LDA gives Ta8CoSi3 (P422, tetragonal) a mean density of states in a window of roughly ±0.4 eV centred on EF of 0.683 states/eV per atom. r2SCAN+SOC predicts that In5B2Sb3As4 (R3m, rhombohedral) has a mean density of states in a window of roughly ±0.4 eV centred on EF of 0.082 states/eV per atom. LDA predicts that ordered TiS1.25Te0.75 (P3m1, trigonal) (ε_[11-20] = +2.4%, uniaxial) has a mean density of states in a window of roughly ±0.4 eV centred on EF of 0.558 states/eV per atom, an energy relative to the unstrained structure of 3.472 meV/atom and a σ (uniaxial, tension positive) of 2.200 GPa. TM predicts that rutile-type IrO2 has a mean density of states in a window of roughly ±0.4 eV centred on EF of 0.488 states/eV per atom.